Computed values

Calculations on the recoil ejection of H from the surface of initially bare Si(100), with buckled dimers (p(2×2)), then modified (added HBr: 0.8 per nm²) (kick along the outward normal to the H atom, which has 1 H-Si bond to the surface and lies 0.63 Å below the highest atom, 1.18 nm² cell at 0 K) with r2SCAN molecular dynamics (remark: this method missed its lab check on differences between elements' cohesive energies; from the kinematics of one elastic head-on hit from behind, so not a sputtering threshold) yield a lowest helium-ion bombardment energy capable of producing the threshold recoil of 5.59 eV, a lowest neon-ion bombardment energy capable of producing the threshold recoil of 19.8 eV, a lowest argon-ion bombardment energy capable of producing the threshold recoil of 37.4 eV, a lowest krypton-ion bombardment energy capable of producing the threshold recoil of 76.4 eV, a lowest xenon-ion bombardment energy capable of producing the threshold recoil of 119 eV and a threshold incident electron energy Eth for knock-on ejection of 1.65 keV.
Calculations on a shorted metal-ferroelectric-metal structure of Pca2_1 Hf0.5Zr0.5O2(001) with Pt(111) as top and bottom electrodes (8 cation planes thick, ordered alloy, fcc Pt strained to fit the film, abrupt single-domain model, polarization counted from cubic fluorite) with RPBE on r2SCAN+rVV10 geometries (remark: the same calculation in r2SCAN+rVV10 missed its lab check; the electrode is strained by up to 5.7%; an electrode reconstructed; includes any change in the interface's bonding) yield a Φn(P away from electrode) − Φn(P toward electrode) of -0.40 eV.
With HSE06 on r2SCAN geometries, we obtain for an O atom (bonded to 3 In; 2.53 Å from the defect) at an O vacancy holding two H (charge 0; as two H on metals; the missing O was bonded to 2 In and 2 Ga; nearest metals Ga at 1.8 Å, In at 2.3 Å, Ga at 2.5 Å, In at 2.6 Å and Ga at 3.5 Å) in amorphous In-Ga-O with In:Ga = 3:1 (remark: such values missed their lab check; a learned potential made the glass) a ¹⁷O quadrupole coupling C_Q (eQV_zz/h) of 5.14 MHz.
Calculations on the gas-phase silylation Co(tmeda)Cl2 + SiH2Cl2 → Co(SiHCl2)(tmeda)Cl + HCl (tmeda: tetramethylethylenediamine) with transition-state theory with Eckart tunneling on PW6B95-D3(BJ)//ωB97X-D3(BJ) (remark: not checked against measurements) yield a log10 k at 100 °C (high-pressure limit, k in cm³ molecule⁻¹ s⁻¹) of -34.2, a log10 k at 200 °C (high-pressure limit, k in cm³ molecule⁻¹ s⁻¹) of -30.3, a log10 k at 300 °C (high-pressure limit, k in cm³ molecule⁻¹ s⁻¹) of -27.7 and a log10 k at 400 °C (high-pressure limit, k in cm³ molecule⁻¹ s⁻¹) of -25.9.
With PBE0-D3(BJ) on r2SCAN+rVV10 geometries, we obtain for the reaction Y-O + HBr → Y-Br + H-O of one molecule with one Y-O bond in Y2O3 in the amorphous state (at one 2.45 Å bond picked as typical, with the attacked Y bonded to 7 O, and the leaving O to 4 Y at angles of 88°, 91° and 141° to the bond) (remark: the same calculation in r2SCAN+rVV10 missed its lab check on reaction energies; a learned potential made the glass; other bonds change too; the search is unsure in glasses with a metal; the molecule falls apart with no barrier; the attacked bond doesn't fully break) an energy of the product minus that of the free molecule plus the empty glass of -0.99 eV.
Calculations on the hafnium-vacancy pair (HfAl–VO) in corundum (aluminium oxide) (charge -2, spin 1/2, about C1 symmetry, nucleus: Al with 6 O at 1.79 to 2.00 Å, 3.0 Å from the atom with the most spin) with HSE06 (remark: the isotropic part lacks core polarization) yield an a_iso(²⁷Al) of 25.7 MHz and a b(²⁷Al) = (A∥ − A_iso)/2 of 0.89 MHz.
With HSE06, we obtain for Hf replacing Si near the interface of (100)-oriented orthorhombic Hf0.5Zr0.5O2 on amorphous SiO2 (2.1 Å into the amorphous SiO2 from interface 2, at a site bonded to 4 O) (remark: one site in one model; includes a wider rearrangement of the stack; involves a charge at which the stack's own anions bond to each other; not converged with the cell's size; its depth differs with its charge; this method missed its lab check) a U_eff = E(q+1) + E(q−1) − 2E(q) at q = +3 of -0.42 eV, a U_eff = E(q+1) + E(q−1) − 2E(q) at q = +2 of 0.59 eV and a U_eff = E(q+1) + E(q−1) − 2E(q) at q = +1 of -0.17 eV.
Calculations on the homogeneous gas reaction in which YCl3 and SiH(CH3)3 swap ligands to yield YHCl2 and SiCl(CH3)3 with ωB97M-V//ωB97X-D3(BJ) (remark: not checked against measurements) yield an enthalpy of reaction at 298 K of 112.2 kJ/mol, a ΔG_rxn (100 °C, 1 bar) of 107.4 kJ/mol, a ΔG_rxn (200 °C, 1 bar) of 105.4 kJ/mol, a ΔG_rxn (300 °C, 1 bar) of 103.3 kJ/mol and a ΔG_rxn (400 °C, 1 bar) of 101.1 kJ/mol.
With optB88-vdW//rev-vdW-DF2, we obtain for ligand dissociation Zn(C2H5)(acac)* → acac* + Zn(C2H5)* on the (0001) facet of Co (acac: acetylacetonate) (remark: this method puts whole depositions too far uphill; a bond is so stretched that an adsorbate may be little more than its pieces) a ΔrE for separately adsorbed species of -0.47 eV.
With r2SCAN ΔSCF on r2SCAN+rVV10 geometries, we obtain for an O atom (in OS; bonded to S, and to Ti of the surface) of reacted SOCl2 (split into OS (on Ti) and 2 × Cl (on Ti)) on bare TiN(100) (coverage 0.86 per nm²) (remark: not checked against measurements; other products may be lower) an O 1s binding energy shift relative to O bonded to S in gas-phase SOCl2 (work function of the adsorbate-free surface added) of -5.89 eV, an O 1s BE shift, initial-state part (adsorbate-free surface WF added, reference: O bonded to S in gas-phase SOCl2) of -2.66 eV and an electronic relaxation part of the work-function-corrected oxygen 1s XPS shift vs. O attached to S in SOCl2 vapour (Φ of the adsorbate-free surface added) of -3.23 eV.
Calculations on a short-circuited Cu(111)/wurtzite Zn0.67Mg0.33O(0001)/Cu(111) capacitor (8 cation planes thick, ordered alloy with zigzag chains of the rarer cation, fcc Cu strained to fit the film, abrupt single-domain model, at the interface that the polarization points away from) with r2SCAN+rVV10 (remark: not checked against measurements) yield a number of contacts per unit area between film Mg and electrode Cu atoms of 9.8 per nm², a shortest Mg(film)–Cu(electrode) distance of 2.86 Å and an interatomic distance averaged over Mg(film)···Cu(electrode) contacts of 3.04 Å.
Calculations on aluminum-site osmium (OsAl) in aluminium nitride (charge +3, spin 1, about C3v symmetry, nucleus: Os with 4 N at 1.86 to 1.90 Å, part of the defect and with the most spin) with DD-PBE0 on HSE06 geometries (remark: transition-metal guests' couplings missed their lab check; the orbital term is left out, and may be large; the isotropic part lacks core polarization) yield an axial part b of the ¹⁸⁹Os hyperfine interaction (A∥ = a_iso + 2b) of 15.0 MHz.
Calculations on the reaction SiH2Cl2* → SiH2Cl* + Cl* on Si-terminated PtSi(011) (axes b < a < c) precovered with 6.3 Cl per nm² (1.58 nm² cell) with RPBE//rev-vdW-DF2 (remark: the barrier may be too high, as the path starts above the reactants' lowest state; the surface itself rearranges; the layer rearranges into a higher form than its reference, and a lower one may exist; it binds differently on the clean surface) yield a transition-state destabilisation relative to the clean surface, both energies referenced to the gas (positive = less stable) of 2.62 eV.
With DD-PBE0 on HSE06 geometries, we obtain for the silver-gallium pair (AgZn–GaZn) in zinc(II) oxide (charge +1, spin 1/2, about C1 symmetry, nucleus: Zn with 4 O at 1.96 to 1.99 Å, 3.08 Å from the atom with the most spin) a CQ(⁶⁷Zn) of 7.07 MHz and a spin density integrated over the atom's Voronoi cell of 0.004 electrons.
With RPBE//r2SCAN+rVV10, we obtain for the reaction Ti* + 4 F* + 4 SiI4(g) → Ti vacancy + TiI4(g) + 4 SiFI3(g) at a top Ti atom (originally bonded to 4 O and 2 F) on anatase TiO2(101) fluorinated to 10.3 F per nm² (1.16 nm² cell) (remark: r2SCAN+rVV10 missed its lab check on which materials etch) a net reaction energy per atom removed of 0.54 eV.
Calculations on the gas-phase reaction ScBr3 + PH3 → Sc(PH2)Br2 + HBr with ωB97X-D3(BJ) yield an internuclear separation of the reacting Sc–Br bond in the first reactant of 2.41 Å, a Mayer bond order of the reacting Sc-Br bond in the first reactant of 1.12, a first reactant's Hirshfeld charge on scandium of 0.59 e, a H–P interatomic distance for the bond undergoing reaction in the second reactant of 1.42 Å and a Mayer bond order (MBO) of the reactive H–P bond in the second reactant of 0.98.
With r2SCAN, we obtain for nickel at the coincidence interface of rhodium (111) with silicon-terminated 3C-SiC(111) (one solute atom per 0.75 nm², matched at 4:3 surface cells, rotated by 30°, SiC strained by 0.7% and 0.7%) (remark: not checked against measurements; an idealized interface, with no sites tried inside the SiC; the conductor would break within itself first; includes a transfer of charge that parted faces wouldn't have) a fracture-surface segregation energy of a solute from a substitutional site in bulk Rh to the SiC fracture surface, negative if bound of 0.04 eV.
Calculations on chlorine in an interstitial position (Cl_i) in orthorhombic titanium disilicide (Cmcm) (under 1 bar of Cl2, if no compound forms) with r2SCAN+rVV10 on rescaled r2SCAN geometries (remark: not checked against measurements) yield a log10 of the equilibrium concentration of dissolved Cl in atoms per host atom at 100 °C of -85.1, a log10 of the equilibrium concentration of dissolved Cl in atoms per host atom at 400 °C of -49.5 and a log10 of the equilibrium concentration of dissolved Cl in atoms per host atom at 800 °C of -32.9.
With r2SCAN, we obtain for chromium diffusion by exchange with a vacancy in hexagonal vanadium mononitride (P-6m2) (on V's site, paired with a vacancy of V) a Bader atomic charge of chromium in the transition-state configuration of 1.48 e, a local magnetic moment on Cr in the transition state of 1.96 μ_B, a relaxation volume at the saddle point of 1.0 Å3, a minimum Cr-N distance at the transition state of 1.84 Å and a minimum Cr-V distance at the transition state of 2.25 Å.
Calculations on Sn-doped GaP (F-43m, 6.25% of Ga sites substituted, 1.5×10²¹ cm⁻³) (periodic array of neutral dopants, at the undoped r2SCAN lattice, no spin-orbit coupling) with TASK on r2SCAN geometries (remark: not checked against measurements) yield an energy of the L-point electron valley measured from the conduction-band edge, without doping of 0.239 eV, a doping shift ΔEL − ΔEc of the CB valley at L relative to the band edge of 0.041 eV, a Γ-valley energy relative to the conduction band minimum in the undoped host of 0.808 eV and a dopant-induced change in the offset of the zone-center conduction valley from the band edge of -0.006 eV.
Calculations on the elementary step RuH(PF3)2* → RuH(PF3)* + PF3* on RuAl(110) with mixed Al/Ru termination with rev-vdW-DF2 yield a transition-state Ru–P bond length for the bond being broken of 3.06 Å, a modulus of the imaginary harmonic frequency of the transition structure on a rigid slab of 20 cm-1, a net QTAIM charge on the adsorbate in the transition state of -0.83 e and a zero-point energy correction to the forward activation energy of -0.01 eV.
With PBEsol, we obtain for the band of the Ga-O stretch of OH bonded to Ga (mixed with the bend of OH bonded to two Zn; the lower in wavenumber of 2 such; 2 modes per cell) at the reacting site before the step O-H* + AlMe3 → O-AlMe2* + CH4 on amorphous InGaZnO4 surface model (OH coverage = 6.9 nm⁻²) (1.2 nm² cell) (remark: one small patch, and a learned potential made the glass) an average interatomic distance in the bonds that stretch of 1.829 Å.
With r2SCAN on HSE06 geometries, we obtain for germanium-site chromium (CrGe) in rutile germanium oxide (P4_2/mnm) (charge -1, spin 3/2, about D2h symmetry, nucleus: O with 2 Ge at 1.84 to 1.86 Å and 1 Cr at 1.94 Å, 1.94 Å from the atom with the most spin, mean of 4 alike) a CQ(¹⁷O) of 6.80 MHz and a spin density integrated over the atom's Voronoi cell of 0.031 electrons.
Calculations on an O atom (of a hydroxyl; neighbours Ga at 1.89 Å (which has 4 O), Ga at 1.94 Å (4 O); H at 0.968 Å; 0.97 Å from the defect) at interstitial H (charge +1; as a hydroxyl; nearest metals Ga at 2.5 Å, Ga at 2.6 Å, Ga at 3.1 Å, Ga at 3.4 Å and Ga at 3.5 Å) in amorphous Ga-Zn oxide (Ga:Zn = 5:1) with HSE06 on r2SCAN geometries (remark: such values missed their lab check; a learned potential made the glass) yield a ¹⁷O quadrupole coupling C_Q (eQV_zz/h) of 8.41 MHz and a quadrupole asymmetry parameter η of 0.61.